PBEsol (partly with r2SCAN force constants) + T-matrix predicts that the Pᵢ defect in 4H-silicon carbide (4H, q = +3) (remark: not checked against measurements; the defect's scattering is probably a little low; a charged defect's resonance can depend on the cell's size; from a small supercell, whose images affect the defect strongly; the force constants are rough) has a lowest resonant phonon-scattering frequency (sharp or broad, from the scattering phase shifts) of 7.0 THz.